Ge1 Mg1 O6 Sc2 (R3) (lattice fixed to that of MgSc2HfO6) was studied in DFT (r2SCAN), where its G_Hill equals 73.76 GPa, its polycrystalline Young's modulus (Hill) equals 182.2 GPa, its C11 equals 253.6 GPa, its C12 equals 94.26 GPa and its C13 equals 41.19 GPa.
Within DFT (r2SCAN), Ag1 Cu2 Ga1 S4 (Pmn2_1) (lattice fixed to that of AgCd2GaS4) is found to have a DOS near EF (about ±0.4 eV) of 0.882 states/eV per atom.
Within DFT (PBEsol), B2 Mg1 Ni2 (I4/mmm) is found to have a DOS near EF (about ±0.2 eV) of 0.540 states/eV per atom, a G_Hill of 90.94 GPa, a polycrystalline Young's modulus (Hill) of 236.2 GPa, a C11 of 272.5 GPa, a C12 of 164.4 GPa and a C13 of 140.4 GPa.
Cr1 Fe3 (Pm-3n) was studied in PET-OMat-S (machine-learned potential), where its G_Hill equals 96.11 GPa, its polycrystalline Young's modulus (Hill) equals 251.1 GPa, its C11 equals 424.5 GPa, its C12 equals 111.5 GPa, its C44 equals 68.59 GPa and its Voigt-Reuss-Hill Poisson ratio ν_VRH equals 0.306.